- MgCdZnO3 [P3m1, trigonal], (11-20)-oriented surface, 7.8 Å thick film: DFT-PBE average nearest-neighbor distance 1.954 angstrom, separation of the film's two opposite outermost atomic planes 8.477 angstrom, smallest interatomic separation 1.769 angstrom
- hcp indium, (0001)-oriented surface, 10.5 Å thick film: DFT-r2SCAN average nearest-neighbor distance 3.241 angstrom, separation of the film's two opposite outermost atomic planes 7.830 angstrom, smallest interatomic separation 3.189 angstrom